At the DFT-HSE06 level, a Ga-on-Sn substitution in Pd8AuSn2 in P-1, triclinic (1/6 substitution) shows a density of states within about 0.4 eV of the Fermi energy of 0.305 states/eV per atom.